With TASK on r2SCAN+rVV10 geometries, we obtain for an MFM capacitor at V = 0 (film: Pca21 Hf₀.₅Zr₀.₅O₂ (001), both electrodes: Mo (110)) (8 cation planes thick, ordered alloy, bcc Mo strained to fit the film, abrupt single-domain model, polarization counted from cubic fluorite, with Nb in place of all the outermost cations and 1/2 O added for each outermost cation at its top interface, at the top electrode) (remark: the same calculation in r2SCAN+rVV10 missed its lab check; includes any change in the interface's bonding) a ΔΦB for electrons (P away from electrode − P toward electrode) of 0.35 eV.